Simulation summary

According to rev-vdW-DF2, the reaction SiF2CH3* → CH3* + SiF2* on Si-terminated TaSi2(10-12) (remark: this method missed its lab check) has an activation energy from the adsorbed reactant of 0.66 eV.
At the rev-vdW-DF2 level, the reaction MoF* → Mo* + F* on Si-terminated tetragonal MoSi2(112) precovered with 12.1 F per nm² (simulation cell of 1.24 nm² in the surface plane) (remark: this method missed its lab check on clean surfaces' barriers; the surface itself rearranges; the barrier may be too high, as the path starts above the reactants' lowest state; the layer rearranges into a higher form than its reference, and a lower one may exist; may include a further rebuilding of the surface) shows an activation energy from the adsorbed reactant of 2.64 eV.
At the RPBE//rev-vdW-DF2 level, cyclo[C(CHC)CCHCHCH]_ads → cyclo[C(CHC)CCCHCH]_ads + H_ads at the ruthenium (0001) surface shows an activation energy from the adsorbed reactant of 0.67 eV.
According to r2SCAN+rVV10//rev-vdW-DF2, surface decomposition of CHNH2* to CNH2* + H* on the Si termination of NiSi2(111) (remark: the same calculation in rev-vdW-DF2 missed its lab check) has an activation energy from the adsorbed reactant of 1.62 eV.
According to optB88-vdW//rev-vdW-DF2, surface decomposition of PH2* to PH* + H* on the Si termination of CoSi2(111) (remark: the same calculation in rev-vdW-DF2 missed its lab check; the barrier may be too low, as DFT didn't follow the whole path) has an activation energy from the adsorbed reactant of 0.50 eV.
At the r2SCAN+rVV10//rev-vdW-DF2 level, breakdown of Mo(PF3)3 already adsorbed on molybdenum (110) into Mo(PF3)2* and PF3* (remark: the same calculation in rev-vdW-DF2 missed its lab check; the saddle is mainly another motion than the bond's breaking) shows an activation energy from the adsorbed reactant of 0.50 eV.
According to optB88-vdW//rev-vdW-DF2, the bond scission of adsorbed CH4 that gives CH3* and H* on rhodium (111) (remark: the same calculation in rev-vdW-DF2 missed its lab check) has an activation energy from the adsorbed reactant of 0.72 eV and a transition-state level on the energy profile, with the gas-phase reactant as zero of 0.53 eV.
According to optB88-vdW//rev-vdW-DF2, SiCl3CH2CHCH2_ad → SiCl2CH2CHCH2_ad + Cl_ad on RhSi(011) (MnP-type, Si-terminated, axes b < a < c) (remark: the same calculation in rev-vdW-DF2 missed its lab check) has an activation energy from the adsorbed reactant of 0.98 eV and a transition-state level on the energy profile, with the gas-phase reactant as zero of -0.25 eV.
At the r2SCAN+rVV10//rev-vdW-DF2 level, the reaction SiH3N(CH3)2* → SiH2N(CH3)2* + H* on Co/Si-terminated CoSi(100) (remark: the same calculation in rev-vdW-DF2 missed its lab check; it probably has a faster way to split; the slab's lower magnetic state isn't used) shows an activation energy from the adsorbed reactant of 0.09 eV and a transition-state level on the energy profile, with the gas-phase reactant as zero of -2.25 eV.
According to optB88-vdW//rev-vdW-DF2, the decomposition of CH2NH* into CH2N* and H* over Ni/Si-terminated NiSi(010) (lattice constants ordered b < a < c) (remark: the same calculation in rev-vdW-DF2 missed its lab check) has an activation energy from the adsorbed reactant of 1.71 eV and a transition-state level on the energy profile, with the gas-phase reactant as zero of -0.73 eV.
According to optB88-vdW//rev-vdW-DF2, the reaction CH3C(CH3)CH3* → CH3C(CH2)CH3* + H* on Mo/N-terminated β-Mo2N(001) (remark: the same calculation in rev-vdW-DF2 missed its lab check) has an activation energy from the adsorbed reactant of 0.46 eV.
At the RPBE//rev-vdW-DF2 level, surface decomposition of Al(CH3)Br2* to Al(CH3)Br* + Br* on the Al termination of Al3Ta(110) shows an activation energy from the adsorbed reactant of 0.34 eV and a transition-state level on the energy profile, with the gas-phase reactant as zero of -0.85 eV.